DFT-r2SCAN gives orthorhombic Hf₃NiCu₂ (No. 65) an average volume of hafnium atoms by Bader partitioning of 14.9 Å³, an average volume of nickel atoms by Bader partitioning of 18.4 Å³ and an average volume of copper atoms by Bader partitioning of 17.5 Å³. r²SCAN+U predicts that Ba3MnMo2O9 (C2) has an average volume of barium atoms by Bader partitioning of 21.6 Å³, an average volume of manganese atoms by Bader partitioning of 9.4 Å³, an average volume of molybdenum atoms by Bader partitioning of 9.3 Å³ and an average volume of oxygen atoms by Bader partitioning of 12.7 Å³. DFT-r2SCAN predicts that tetragonal Zr₂IrAu (No. 123) has an average volume of zirconium atoms by Bader partitioning of 13.8 Å³, an average volume of iridium atoms by Bader partitioning of 22.9 Å³ and an average volume of gold atoms by Bader partitioning of 24.0 Å³. DFT-r2SCAN predicts that orthorhombic V₁₂Si₃As (No. 47) has an average volume of vanadium atoms by Bader partitioning of 11.2 Å³, an average volume of silicon atoms by Bader partitioning of 17.4 Å³ and an average volume of arsenic atoms by Bader partitioning of 18.6 Å³. r²SCAN+U gives triclinic Ag₂PbNpCl₈ (No. 2) an average volume of silver atoms by Bader partitioning of 23.3 Å³, an average volume of lead atoms by Bader partitioning of 25.2 Å³, an average volume of neptunium atoms by Bader partitioning of 18.5 Å³ and an average volume of chlorine atoms by Bader partitioning of 32.1 Å³. r²SCAN+rVV10 gives PbS (P63/m) an average volume of lead atoms by Bader partitioning of 27.3 Å³ and an average volume of sulfur atoms by Bader partitioning of 31.4 Å³. DFT-r2SCAN predicts that tetragonal YTiCo₂ (No. 123) has an average volume of yttrium atoms by Bader partitioning of 15.3 Å³, an average volume of titanium atoms by Bader partitioning of 10.5 Å³ and an average volume of cobalt atoms by Bader partitioning of 19.2 Å³. DFT-r2SCAN gives monoclinic K₃La(AsO₄)₂ (No. 4) an average volume of potassium atoms by Bader partitioning of 19.1 Å³, an average volume of lanthanum atoms by Bader partitioning of 18.1 Å³, an average volume of arsenic atoms by Bader partitioning of 7.7 Å³ and an average volume of oxygen atoms by Bader partitioning of 16.5 Å³. DFT-r2SCAN gives trigonal Ba₂(OH)₂ICl (No. 156) an average volume of barium atoms by Bader partitioning of 27.2 Å³, an average volume of oxygen atoms by Bader partitioning of 20.0 Å³, an average volume of hydrogen atoms by Bader partitioning of 3.5 Å³, an average volume of iodine atoms by Bader partitioning of 52.6 Å³ and an average volume of chlorine atoms by Bader partitioning of 36.9 Å³. r²SCAN+rVV10 predicts that rhombohedral Rb₃Pa₃HfSe₈ (No. 166) has an average volume of rubidium atoms by Bader partitioning of 28.2 Å³, an average volume of protactinium atoms by Bader partitioning of 22.6 Å³, an average volume of hafnium atoms by Bader partitioning of 14.1 Å³ and an average volume of selenium atoms by Bader partitioning of 35.8 Å³. DFT-r2SCAN gives hexagonal YScZn₄ (No. 191) an average volume of yttrium atoms by Bader partitioning of 17.0 Å³, an average volume of scandium atoms by Bader partitioning of 11.6 Å³ and an average volume of zinc atoms by Bader partitioning of 20.7 Å³. r²SCAN+rVV10 predicts that tetragonal Rb₂Yb₂SbAs (No. 99) has an average volume of rubidium atoms by Bader partitioning of 33.5 Å³, an average volume of ytterbium atoms by Bader partitioning of 20.7 Å³, an average volume of antimony atoms by Bader partitioning of 59.0 Å³ and an average volume of arsenic atoms by Bader partitioning of 51.6 Å³. r²SCAN+rVV10 predicts that orthorhombic La₄PtTe₃ (No. 65) has an average volume of lanthanum atoms by Bader partitioning of 24.0 Å³, an average volume of platinum atoms by Bader partitioning of 37.9 Å³ and an average volume of tellurium atoms by Bader partitioning of 42.2 Å³. r²SCAN+rVV10 gives monoclinic Tl₄SiS₄ (No. 9) an average volume of thallium atoms by Bader partitioning of 30.0 Å³, an average volume of silicon atoms by Bader partitioning of 5.6 Å³ and an average volume of sulfur atoms by Bader partitioning of 29.2 Å³. DFT-r2SCAN gives Ag7AlF12 (P-1) an average volume of silver atoms by Bader partitioning of 17.3 Å³, an average volume of aluminum atoms by Bader partitioning of 3.0 Å³ and an average volume of fluorine atoms by Bader partitioning of 12.3 Å³. DFT-r2SCAN gives triclinic Gd₂Mo₄O₁₅ (No. 2) an average volume of gadolinium atoms by Bader partitioning of 14.3 Å³, an average volume of molybdenum atoms by Bader partitioning of 10.5 Å³ and an average volume of oxygen atoms by Bader partitioning of 16.1 Å³.